{"formula": "Mn3Fe4Co", "sg": "Pmm2", "xc": "LDA", "remark": "doubtful: it includes the strain energy of another functional's geometry", "ΔE_mix vs. Pmm2 Mn₃Fe₅ and Pmm2 Mn₃Co₅ [meV/atom]": -2.143}
{"formula": "Co4 Fe1 Mn3", "sg": "Pmm2", "xc": "rev-vdW-DF2", "remark": "doubtful: it includes the strain energy of another functional's geometry", "ΔE_mix vs. Pmm2 Mn₃Fe₅ and Pmm2 Mn₃Co₅ [meV/atom]": 5.827}